Computed values

## Ru₂BaGeP (I4mm, No. 107)
rSCAN results
remark: doubtful: it includes the strain energy of another functional's geometry
formation energy: -0.8 eV per atom

## Ti3Ru4Ni2Al3 (P-3m1), P-3m1 order with 67% unlike pairs
DFT-PBEsol results
formation energy: -0.7 eV per atom

## MnGeF₆ (P-1, No. 2)
DFT-PBEsol results
formation energy: -2.4 eV per atom

## wurtzite indium antimonide
DFT-r2SCAN results
formation energy: -0.2 eV per atom
lab value: InSb (F-43m): formation enthalpy = -7.44 kcal/mol, or -0.161 eV/atom (298 K)

## SrPbCr2O8 (I-4m2)
DFT-r2SCAN results
formation energy: -2.2 eV per atom

## Sn₂GeSiO₈ (I-4, No. 82)
DFT-PBEsol results
formation energy: -1.9 eV per atom

## Ag₅ZrSc₄ (P4/mmm, No. 123)
optB88-vdW results
formation energy: -0.2 eV per atom

## In₃Cs₃As₂ (R-3m, No. 166)
DFT-PBEsol results
formation energy: -0.1 eV per atom

## Cd3HgZn4Te8 (R3m)
DFT-PBEsol results
formation energy: -0.3 eV per atom

## Hf2TiO (Cc)
DFT-PBEsol results
formation energy: -1.4 eV per atom

## Pt₂ZrS₆ (C2/m, No. 12)
MS-PBEl results
remark: doubtful: it includes the strain energy of another functional's geometry
formation energy: -0.7 eV per atom

## PbTe₂ (I4/mcm, No. 140)
DFT-PBEsol results
formation energy: -0.2 eV per atom

## Pt₅Rh₃ (I-4m2, No. 119)
DFT (LDA) results
remark: doubtful: it includes the strain energy of another functional's geometry
formation energy: 0.0 eV per atom

## MgLa2SiO6 (R-3)
DFT-PBEsol results
formation energy: -3.3 eV per atom

## MnNa₂RbO₄ (I-4, No. 82)
DFT-HSE06 results
formation energy: -1.5 eV per atom

## Cd₂GeTe₄ (I-42m, No. 121)
DFT-r2SCAN results
formation energy: -0.3 eV per atom

## MgB2Se4 (I4/m)
SevenNet-l3i5 (machine-learned potential) results
formation energy: -0.3 eV per atom

## FGT (Fe₃GeTe₂) (P6₃/mmc, No. 194)
rVV10 results
formation energy: 0.0 eV per atom

## CuCo₃Nb₂ (R-3m, No. 166)
AM05 results
remark: doubtful: it includes the strain energy of another functional's geometry
formation energy: -0.1 eV per atom

## Cd₂Mg₅Ba (Immm, No. 71)
MACE-MPA-0 (machine-learned potential) results
formation energy: -0.1 eV per atom

## AlMnSc₂O₆ (R3, No. 146)
AM05 results
remark: doubtful: it includes the strain energy of another functional's geometry
formation energy: -2.9 eV per atom

## Ag₅Au₆ (Immm, No. 71)
DFT-PBEsol results
formation energy: 0.0 eV per atom

## Al₃Ga₅N₄As₄ (R3m, No. 160)
rSCAN results
remark: doubtful: it includes the strain energy of another functional's geometry
formation energy: -0.4 eV per atom

## Cu₂LaSi (Cmcm, No. 63)
vdW-DF3-opt2 results
formation energy: -0.4 eV per atom

## In₂Zr₅N₃ (R-3m, No. 166)
PET-OMat-S (machine-learned potential) results
formation energy: -1.3 eV per atom

## Zn5HgTe6 (P1)
PET-OMAD-S (machine-learned potential) results
formation energy: -0.2 eV per atom

## In₃Ag₈Sb (R3m, No. 160)
DFT-r2SCAN results
formation energy: 0.1 eV per atom

## C₇H₃F₂Sb (P2₁/m, No. 11)
rVV10 results
formation energy: -0.2 eV per atom

## HgZn3Se3Te (Imm2)
DFT-PBEsol results
formation energy: -0.5 eV per atom

## Cs2SrS2O8 (R-3m)
SevenNet-l3i5 (machine-learned potential) results
formation energy: -2.0 eV per atom

## InB5AsSb5 (P3m1)
OFR2 results
formation energy: 0.3 eV per atom

## TiCo₂Ce₂GeH₂ (P4mm, No. 99)
DFT-PBEsol results
formation energy: -0.4 eV per atom